Q: What does HSE12+SOC give for the (110) surface of TiNi2Ga in P4/mmm (8.5 Å film)?
A: The calculated band gap E_g is 0.00 eV.

Task: estimate the r2SCAN+rVV10 result for the (10-10) surface plane of Al3CoLa3Si2 in P-62m (film 12.2 angstroms in thickness).
Answer: calculated band gap E_g 0.00 eV

Task: estimate the HSE06 result for the (100) surface of MgTl2Cl4 in C2/m (11.6 Å film).
Answer: calculated band gap E_g 4.27 eV

Q: What does PBEsol give for the (001) surface plane of Ga6ZnMg5 in Immm (film 6.3 angstroms in thickness)?
A: The calculated band gap E_g is 0.00 eV.